Calculated properties

SiO2/Si(111) interface, Si atom (bonded to 1 H at 1.59 Å and 3 Si at 2.33 to 2.34 Å; bonded to the added H; 7.4 Å into the Si from the interface) at interstitial H (charge +1; 9.0 Å into the Si from the interface) in a stack by HSE06 ΔSCF (remark: atoms' shifts narrowly missed their lab check; one small model of the interface; the frozen core made Si's shifts 12% too large in test molecules) -> Si 2p binding energy shift with respect to the average in the interior of defect-free silicon 1.14 eV
SiO2 on 4H-SiC(0001) and (000-1), Si atom (bonded to 3 O at 1.64 Å and 1 Si at 2.41 Å; 1.4 Å from the defect's centre; 2.6 Å into the amorphous SiO2 from the interface at the Si face (0001) of 4H-SiC) at an O vacancy (charge +2; 2.7 Å into the amorphous SiO2 from the interface at the Si face (0001) of 4H-SiC) in a stack by HSE06 ΔSCF (remark: atoms' shifts narrowly missed their lab check; one small model of the interface; the frozen core made Si's shifts 12% too large in test molecules; includes this model's interface dipole; not converged with the cell's size) -> ΔBE(Si 2p) vs. the interior average of defect-free 4H-SiC 2.13 eV